First-principles data

We ran MS2 on Sr<sub>2</sub>SiGeF<sub>2</sub> in Cm, No. 8 (remark: doubtful: it includes the strain energy of another functional's geometry) and found that its ΔE<sub>mix</sub> vs. R-3m SrGeF and R-3m SrSiF is 11.04 meV atom⁻¹.